NiS6Sb2Sn (P21/c) by r2SCAN+rVV10 => ΔH_f -0.41 eV atom⁻¹
BaIn2Se5Sr (Pbca) by r2SCAN => ΔH_f -1.48 eV atom⁻¹
rocksalt FLi by r2SCAN+rVV10 => ΔH_f -3.20 eV atom⁻¹ [lab value: formation enthalpy = -605 kJ/mol]
Fe4Mo3O15 (P3) by r2SCAN+U => ΔH_f -1.71 eV atom⁻¹
Nb2O5Zr (I-4m2) by r2SCAN => ΔH_f -2.94 eV atom⁻¹
GaMo3N5 (R-3m) by r2SCAN => ΔH_f -0.28 eV atom⁻¹
MgSe (Fddd), no spin by r2SCAN => ΔH_f -1.33 eV atom⁻¹ [lab value: MgSe (NaCl type (B1), Fm-3m): formation enthalpy = -272 kJ/mol (298 K)]
BBeGeLa2Si (P63mc) by PBEsol => ΔH_f -0.57 eV atom⁻¹